Simulation summary

compound; symmetry; system; functional; result
CdCr2S3; Cc, no. 9; (001) surface; r2SCAN; γ_surf 0.57 J/m2
BaTa3GaN; P2_1, no. 4; -; r2SCAN; E_form -0.59 eV/atom